Calculated properties

Formula	Symmetry	Case	Method	Remark	Result
EuSrO2 (europium strontium oxide)	No. 10	-	DFT (PBE)	-	theoretical energy gap 0.0 eV
HfWMo2N4 (hafnium tungsten molybdenum nitride)	No. 10	at 4 GPa	DFT (PBE)	-	N(E) within ~0.2 eV of E_F 0.445 states/eV per atom
monoclinic BaBiO3	C2/m	-	rev-vdW-DF2	doubtful: it includes the strain energy of another functional's geometry	ΔH_f -2.0 eV per atom
Ta5NbC6 (tantalum niobium carbide)	No. 174	-	rSCAN	-	N(E) within ~0.4 eV of E_F 0.443 states/eV per atom
Ba2SnTiO6 (barium tin titanium oxide)	No. 225	-	DFT (PBEsol)	-	theoretical minimum vertical band gap 2.707 eV
In2SeS	No. 187	-	DFT-LDA	-	effective mass of electrons 0.08 m_e
In2Ga2AlSb5 (indium gallium aluminum antimonide)	No. 44	-	SevenNet-l3i5 (machine-learned potential)	-	ΔH_f -0.1 eV per atom
SnGeO4	No. 216	-	PBE0	-	theoretical minimum vertical band gap 4.086 eV